compound; symmetry; theory; volume [Å³/atom]
triclinic Na₃Mn₂O₅ (sodium manganese oxide); P1; r2SCAN+U; 10